SrCaCuGeSi2(001) (space group Fmmm), 2 Ca termination above Ge | r2SCAN | work function: 2.86 eV
Fe2RhPt(001) (space group P4/mmm), RhPt termination above 2 Fe | r2SCAN | work function: 4.90 eV
ScCo2CP(112) (space group Cmcm), Co termination above P | r2SCAN | work function: 4.37 eV
La6P5(010) (space group C2/m), a half layer of La2P termination above La2P2 | r2SCAN+rVV10 | work function: 2.37 eV
Sr8Mn2FeN8 (space group C2/m), (100) surface, ending in SrN over Fe | r2SCAN | work function: 2.28 eV
SrPdPtBi2 (space group P21/m), (001) surface, ending in half a plane of Sr over Pd | r2SCAN+rVV10 | work function: 2.56 eV
SnSbSe3 (space group P21/m), (001) surface, ending in 2 Se over Sb | r2SCAN+rVV10 | work function: 5.22 eV
C40 niobium digermanide(10-10), a half layer of Ge termination above Ge | r2SCAN | work function: 4.50 eV
Sc5O7(101) (space group C2/m), O termination above O and O | r2SCAN | work function: 2.69 eV
Ba3Ga4Si2(20-1) (space group C2/m), Ga termination above Si | r2SCAN | work function: 3.67 eV
VRuAs(111) (space group F-43m), As termination above Ru | r2SCAN | work function: 5.04 eV
GaVO2(01-12) (space group R-3m), O termination above GaV | r2SCAN | work function: 3.92 eV
Mg15Si(10-10) (space group P-6m2), 4 Mg termination above Mg3Si | r2SCAN | work function: 3.57 eV
DyCoIn5(112) (space group P4/mmm), 2 In termination above DyCoIn | r2SCAN | work function: 4.21 eV
Sb4Te3(0001) (space group R-3m), Te termination above Sb, Te, Sb, Te and Sb | r2SCAN+rVV10 | work function: 4.45 eV
AuCu3-type YIn3 (space group Pm-3m), (111) surface, ending in YIn3 over YIn3 | r2SCAN | work function: 4.00 eV